Y2CdGe2 [P4/mbm, #127], Zn substituting for Cd, site fraction 1/6
functional: BEEF-vdW
near-Fermi-level density of states (DOS, window half-width ≈ 0.4 eV): 0.322 states/eV per atom

TiNbZn2 [P4/mmm]
functional: TM
near-Fermi-level density of states (DOS, window half-width ≈ 0.4 eV): 0.708 states/eV per atom

Fr2CoF6 [Fm-3m, #225]
functional: PBEsol
near-Fermi-level density of states (DOS, window half-width ≈ 0.4 eV): 0.483 states/eV per atom
spin polarization around the Fermi energy: -90.92 %
largest on-site spin moment: 0.769 μ_B

ordered HfSe1.5Te0.5 [P3m1, #156]
functional: rVV10
near-Fermi-level density of states (DOS, window half-width ≈ 0.4 eV): 0.214 states/eV per atom

Ba2SrCu3As3 [R32, #155]
functional: MS2
near-Fermi-level density of states (DOS, window half-width ≈ 0.4 eV): 0.263 states/eV per atom

SrRh6Ge3Si [P-6m2, #187]
functional: PBEsol
near-Fermi-level density of states (DOS, window half-width ≈ 0.4 eV): 0.408 states/eV per atom

ordered TaWS0.5Se3.5 [P3m1, #156], neutral Ta vacancy (site 1 of 2), periodic cell with 48 atoms
functional: optB88-vdW
near-Fermi-level density of states (DOS, window half-width ≈ 0.4 eV): 0.327 states/eV per atom

Ti5Mo3C2N2 [C2, #5], neutral Mo vacancy (next to 1 C and 2 N), periodic cell with 36 atoms
functional: BEEF-vdW
near-Fermi-level density of states (DOS, window half-width ≈ 0.4 eV): 0.633 states/eV per atom

NiAl [I41/amd], Au substituting for Ni, 1 in 18
functional: r²SCAN+rVV10+SOC
near-Fermi-level density of states (DOS, window half-width ≈ 0.4 eV): 0.246 states/eV per atom

VPd4Ni3Ge4 [P-4m2, #115]
functional: PBEsol
near-Fermi-level density of states (DOS, window half-width ≈ 0.4 eV): 0.524 states/eV per atom
spin polarization around the Fermi energy: -6.57 %
largest on-site spin moment: 1.138 μ_B

corundum-type vanadium sesquioxide [R-3c, #167], Ag substituting for vanadium, site fraction 1/16
functional: r²SCAN+rVV10
near-Fermi-level density of states (DOS, window half-width ≈ 0.4 eV): 0.417 states/eV per atom
spin polarization around the Fermi energy: 99.33 %
total spin moment per cell: 28 μ_B
largest on-site spin moment: 1.686 μ_B

Hf2Fe2Zn [P4/mbm]
functional: HSE06
near-Fermi-level density of states (DOS, window half-width ≈ 0.4 eV): 0.515 states/eV per atom
spin polarization around the Fermi energy: 9.05 %
largest on-site spin moment: 2.415 μ_B

IrRh [R-3m, #166], neutral Ir vacancy, periodic cell with 32 atoms
functional: LDA
near-Fermi-level density of states (DOS, window half-width ≈ 0.4 eV): 1.172 states/eV per atom

W6PtNi [P4/mmm, #123], Fe substituting for Ni, site fraction 1/4
functional: PBEsol
near-Fermi-level density of states (DOS, window half-width ≈ 0.4 eV): 0.832 states/eV per atom
spin polarization around the Fermi energy: -3.62 %
largest on-site spin moment: 1.646 μ_B

Yb2InGe2 [P4/mbm, #127], Cd substituting for In, site fraction 1/6
functional: SOGGA
remark: doubtful
near-Fermi-level density of states (DOS, window half-width ≈ 0.4 eV): 0.457 states/eV per atom

ordered TiSnS0.5Se3.5 [P1, #1], neutral Se vacancy (site 2 of 5), periodic cell with 36 atoms
functional: LDA
near-Fermi-level density of states (DOS, window half-width ≈ 0.4 eV): 0.287 states/eV per atom